Simulation summary

A cobalt atom occupying a hafnium lattice site (Co<sub>Hf</sub>) in monoclinic HfO<sub>2</sub> (net magnetization 4 μB (q = -1), 3 μB (q = -2)) was studied in r²SCAN (remark: such barriers missed their lab check, and real ones can be far lower), where its activation barrier for capture of an electron at charge -1, Marcus model equals 1.16 eV.
Within DD-r²SCAN, an interstitial calcium atom (Ca<sub>i</sub>) in Si (net magnetization 1 μB (q = +1), 2 μB (q = 0)) (remark: the spin is unsure; depends on the cell's size; such barriers missed their lab check, and real ones can be far lower) is found to have an activation barrier for capture of an electron at charge +1, Marcus model of 0.06 eV.
Within HISS, an interstitial carbon atom (C<sub>i</sub>) in quartz (SiO<sub>2</sub>) (space group P3<sub>2</sub>21) (net magnetization 0 μB (q = +2), 1 μB (q = +1)) (remark: the same atoms are lower as another defect; one charge is never the lowest (negative U); other motions may carry the capture; the carrier changes its orbital on the way; one vibration describes it poorly; such barriers missed their lab check, and real ones can be far lower) is found to have an activation barrier for capture of an electron at charge +2, Marcus model of 0.25 eV.
A gallium-site vacancy next to a scandium atom occupying a gallium lattice site (V<sub>Ga</sub>–Sc<sub>Ga</sub>) in GaN (net magnetization 2 μB (q = +1), 3 μB (q = 0)) was studied in HISS (remark: may be a broken-symmetry spin state; the spin is unsure; the pair isn't bound at some charges; other motions may carry the capture; such barriers missed their lab check, and real ones can be far lower), where its activation barrier for capture of an electron at charge +1, Marcus model equals 2.12 eV.
Within DD-r²SCAN, a sulfur atom occupying a nitrogen lattice site (S<sub>N</sub>) in beta-Si<sub>3</sub>N<sub>4</sub> (N sublattice position coordinated by 3 Si atoms, mean separation 1.74 Å, total spin magnetization 0 μB (charge state -1), 1 μB (charge state -2), metastable state of the -1 defect) (remark: it has rearranged away from the named sites; one charge is never the lowest (negative U); such barriers missed their lab check, and real ones can be far lower) is found to have an activation barrier for capture of an electron at charge -1, Marcus model of 0.11 eV.